Calculated properties

## lithium lead aluminum fluoride LiPbAlF6 (P6322, no. 182)
r²SCAN results
magnetic moment: 0.0 Bohr magnetons per atom

## GeP (P4/mmm, no. 123)
r2SCAN+D4 results
magnetic moment: 0.0 Bohr magnetons per atom